First-principles data

With revPBE0, we obtain for monoclinic C$_{5}$Si$_{3}$ [Cm] a volume per atom of 9.2 A^3/atom.